| Formula | Symmetry | System | Functional | Result |
|---|---|---|---|---|
| Cd2Sn2Sb3P | C2, no. 5 | - | r2SCAN+rVV10 | volume 31.8 Å³/atom |
| Ca3MgSi4O12 | Ia-3, no. 206 | - | DFT-r2SCAN | shear modulus 106 GPa; Young's modulus 262 GPa |
| Tl2Ti2O7 | Fd-3m, no. 227 | - | r2SCAN+U | shear modulus 45 GPa; Young's modulus 124 GPa |
| Sr24W8PN31 | Cm, no. 8 | (011) surface plane | DFT-r2SCAN | surface energy 0.64 J/m2 |
| Mg2Zr3N5 | C2/m | - | DFT-r2SCAN | bulk modulus 217 GPa |
| SrZr4N5 | C2/m, no. 12 | - | DFT-PBEsol | mean surface energy of the equilibrium shape 1.22 J/m²; share of the equilibrium shape on its main form of face 63 %; flatness of the equilibrium shape 1.09; elongation of the equilibrium shape 1.02; sphericity of the equilibrium shape 0.83; formation energy of a 5 nm particle -1.558 eV per atom |
| PbTe | Cmcm | interstitial H | the study of a defect (r2SCAN+rVV10, against HSE06's band edges) | defect's formation energy in mid-gap, under the growth that favours it 1.51 eV |
| Ba10(O2)(PO4)6 | P-3, no. 147 | - | DFT-r2SCAN | density 4.76 g/cm³; energy above competing phases 14 meV/atom; cohesive energy 5.79 eV/atom |
| MgCdZnS3 | Cc, no. 9 | - | r2SCAN+rVV10 | density 3.73 g/cm³; energy above competing phases 22 meV/atom; cohesive energy 3.46 eV/atom |
| Ti2CoAl3 | Pmm2 | - | DFT-r2SCAN | shear modulus 90 GPa; Young's modulus 217 GPa |
| Pd2AsP2Se | P21212, no. 18 | - | DFT-r2SCAN | volume 18.5 Å³/atom |
| KBa31Ti7VN32 | P1 | - | r2SCANh | formation energy -1.00 eV/atom |
| Zr2Ni2InSb | P-4m2 | - | DFT (LDA) | magnetic moment 0.00 μB/atom |
| SrMg11Ni24O36 | Cmmm, no. 65 | - | r2SCAN+U | density 5.75 g/cm³ |
| Ta11Pd20Hg8 | Imm2 | - | r2SCAN+rVV10 | volume 17.1 Å³/atom |
| TiWPd6 | P4/mmm, no. 123 | - | DFT-r2SCAN | shear modulus 89 GPa; Young's modulus 235 GPa |